Mn$_2$Pt$_5$Ga (Cmmm, #65) was studied in r2SCAN, where its magnetic moment equals 1.2 μ_B/atom.